At the optB86b-vdW level, B incorporated on the C sublattice (BC) in TiNbCN in P3m1 (with 11.1% boron) shows a near-Fermi-level density of states (DOS, window half-width ≈ 0.4 eV) of 0.673 states/eV per atom. According to RPBE, NiAgCu4(010) surface in Cm (slab thickness = 7.4 Å) has a surface energy σ of 1.39 J/m2. According to MACE-MPA-0+D3(BJ) (machine-learned potential), Ga2Al2GeO8 in C2/m has a formation enthalpy of -2.49 eV/atom. According to r2SCAN+D3(BJ), a two-dimensional (2D) nanosheet of TeSeO6 in C2 (2-layer stack) has a mean nearest-neighbor separation of 1.833 Å, a separation of the outermost nuclei along the surface normal of 6.862 Å and a mean interlayer distance of 4.756 Å. At the MEAM (force field) level, B2 CoFe(110) surface in Pm-3m (slab thickness = 10.1 Å) shows a surface energy σ of 2.48 J/m2. According to PET-OMAD-S (machine-learned potential), Au substituting for Hg in LiMgPdHg in F-43m (1 in 8) has an energy of substitution of -0.07 eV. At the DFT-PBEsol level, the (100) surface of ZrNb3 in Cmmm (11.5 Å film) shows a surface energy σ of 2.19 J/m2. At the DFT-r2SCAN level, Ca4Se3SO12 in Pm (remark: doubtful: it includes the strain energy of another functional's geometry) shows an enthalpy of mixing ΔH_mix from the Pnma end members CaSeO3 and CaSO3 of 4.225 meV atom⁻¹.